4H-SiC/a-Y0.6Al0.4O1.5 interface by r2SCAN with hybrid band edges (remark: a learned potential made the glass; this method failed a lab check: barrier for electrons) → conduction band discontinuity (barrier for electrons) 0.759 eV
InBO3(10-14) covered by Ti(10-10) by r2SCAN+rVV10 with HSE06 band edges (remark: this method failed a lab check: a barrier's change between two metals on one substrate) → n-type SBH 0.841 eV, p-type SBH 3.92 eV
SrNb2O6(101) covered by ThN(110) by r2SCAN+rVV10 with HSE06 band edges (remark: this method failed a lab check: a barrier's change between two metals on one substrate) → n-type SBH 0.240 eV, p-type SBH 4.27 eV
SnS2 monolayer supported on 1T-TaS2 by r2SCAN+rVV10 with HSE06 band edges (remark: this method failed a lab check: a barrier's change between two contacts, against spectra) → n-type SBH 0.343 eV, p-type SBH 2.12 eV
WSe2 monolayer supported on 1T-TaSe2 by r2SCAN+rVV10 with HSE06 band edges (remark: this method failed a lab check: a barrier's change between two contacts, against spectra) → n-type SBH 1.47 eV, p-type SBH 0.281 eV
SiC2N4(100) covered by PtTe(0001) by r2SCAN+rVV10 with HSE06 band edges (remark: this method failed a lab check: a barrier's change between two metals on one substrate) → n-type SBH 3.30 eV, p-type SBH 2.26 eV
Li3TaO4(001) covered by NiSi(111) by r2SCAN+rVV10 with HSE06 band edges (remark: this method failed a lab check: a barrier's change between two metals on one substrate) → n-type SBH 2.13 eV, p-type SBH 4.03 eV
LaYO3(001) covered by Co2Si(001) by r2SCAN+rVV10 with HSE06 band edges (remark: this method failed a lab check: a barrier's change between two metals on one substrate) → n-type SBH 2.74 eV, p-type SBH 3.61 eV
Ta2O5(100) covered by TaTe2(20-1) by r2SCAN+rVV10 with HSE06 band edges (remark: this method failed a lab check: a barrier's change between two metals on one substrate) → n-type SBH 0.937 eV, p-type SBH 3.75 eV
CdO(100) covered by AuSn4(010) by r2SCAN+rVV10 with HSE06 band edges (remark: this method failed a lab check: a barrier's change between two metals on one substrate) → n-type SBH -1.13 eV, p-type SBH 2.01 eV
Hf on ZnTe(001) by r2SCAN with HSE06 band edges (remark: this method failed a lab check: a barrier's change between two contacts on one III–V crystal; this method failed a lab check: a barrier's change between two nitrides or other such compounds on Si or Ge) → n-type SBH 1.20 eV, p-type SBH 0.760 eV
BP(100) covered by MoP2(010) by r2SCAN+rVV10 with HSE06 band edges (remark: this method failed a lab check: a barrier's change between two metals on one substrate) → n-type SBH 1.12 eV, p-type SBH 0.829 eV
hexagonal MoS2(0001) covered by IrO2(100) by r2SCAN+rVV10 with HSE06 band edges (remark: this method failed a lab check: a barrier's change between two metals on one substrate) → n-type SBH 1.25 eV, p-type SBH 0.195 eV
cubic C(111) covered by Al(111), fit 2 by r2SCAN+rVV10 with HSE06 band edges (remark: this method failed a lab check: a barrier's change between two metals on one substrate) → n-type SBH 4.19 eV, p-type SBH 1.11 eV [lab value: Al on C (diamond): Schottky barrier for holes 1.9 eV (single crystal, chemically cleaned surface, C-V)]
Fm-3m Cu(110) on Fd-3m Y2Ti2O7(110), fit 2 by r2SCAN+rVV10 with HSE06 band edges (remark: this method failed a lab check: a barrier's change between two metals on one substrate) → n-type SBH 0.597 eV, p-type SBH 3.90 eV
RuO2/Ge(001) Schottky contact by r2SCAN with HSE06 band edges (remark: this method failed a lab check: a barrier's change between two nitrides or other such compounds on Si or Ge) → n-type SBH 0.244 eV, p-type SBH 0.409 eV
Zr/ZnTe(110) Schottky contact by r2SCAN with HSE06 band edges (remark: this method failed a lab check: a barrier's change between two contacts on one III–V crystal; this method failed a lab check: a barrier's change between two nitrides or other such compounds on Si or Ge) → n-type SBH 0.838 eV, p-type SBH 1.12 eV
GaSb(110) covered by MoB2(10-11) by r2SCAN+rVV10 with HSE06 band edges (remark: this method failed a lab check: a barrier's change between two metals on one substrate) → n-type SBH 0.247 eV, p-type SBH 0.368 eV
Rh(111)/rhombohedral trifluoride-type AlF3(11−20) stack by r2SCAN+rVV10 with HSE06 band edges → n-type SBH 2.07 eV
GeSe(100) covered by VB2(10-11), fit 2 by r2SCAN+rVV10 with HSE06 band edges (remark: this method failed a lab check: a barrier's change between two metals on one substrate) → n-type SBH 0.437 eV, p-type SBH 0.895 eV
MgO(100) covered by Ir(100) by r2SCAN+rVV10 with HSE06 band edges (remark: this method failed a lab check: a barrier's change between two metals on one substrate) → n-type SBH 3.97 eV, p-type SBH 2.72 eV
Lu2O3(100) covered by Pt(100) by r2SCAN+rVV10 with HSE06 band edges (remark: this method failed a lab check: a barrier's change between two metals on one substrate) → n-type SBH 2.86 eV, p-type SBH 2.85 eV
Cu2ZnGeS4(110) covered by ErMg(110), fit 2 by r2SCAN+rVV10 with HSE06 band edges (remark: this method failed a lab check: a barrier's change between two metals on one substrate; 4f levels left out) → n-type SBH 0.512 eV, p-type SBH 1.15 eV
WSSe monolayer (S side down) supported on Pd(111) by r2SCAN+rVV10 with HSE06 band edges (remark: this method failed a lab check: a barrier's change between two contacts, against spectra) → n-type SBH 0.879 eV, p-type SBH 1.05 eV
Pb(001)/HfO2(110) (polar orthorhombic hafnia type) stack by r2SCAN+rVV10 with HSE06 band edges → n-type SBH 2.53 eV
RuAs2(101) covered by Ag(100) by r2SCAN+rVV10 with HSE06 band edges (remark: this method failed a lab check: a barrier's change between two metals on one substrate) → n-type SBH 0.571 eV, p-type SBH 0.427 eV
Rh(001)/HfO2(101) (tetragonal zirconia type) stack by r2SCAN+rVV10 with HSE06 band edges → n-type SBH 2.88 eV
In on InAs(001) by r2SCAN with HSE06 band edges (remark: this method failed a lab check: a barrier's change between two contacts on one III–V crystal; this method failed a lab check: a barrier's change between two nitrides or other such compounds on Si or Ge) → n-type SBH -0.329 eV, p-type SBH 0.578 eV
P42/mnm CrO2(110) on Fm-3m CaSe(100), fit 2 by r2SCAN+rVV10 with HSE06 band edges (remark: this method failed a lab check: a barrier's change between two metals on one substrate) → n-type SBH 2.44 eV, p-type SBH 0.409 eV
P6/mmm MgB2(10-11) on Pm-3m BaSnO3(100) by r2SCAN+rVV10 with HSE06 band edges (remark: this method failed a lab check: a barrier's change between two metals on one substrate) → n-type SBH -0.823 eV, p-type SBH 3.41 eV
Cu(111)/Sr-ended orthorhombic perovskite-type SrSnO3(010) stack by r2SCAN+rVV10 with HSE06 band edges → n-type SBH 0.613 eV
K3Sb(10-10) covered by Ta(111) by r2SCAN+rVV10 with HSE06 band edges (remark: this method failed a lab check: a barrier's change between two metals on one substrate) → n-type SBH -0.0855 eV, p-type SBH 0.954 eV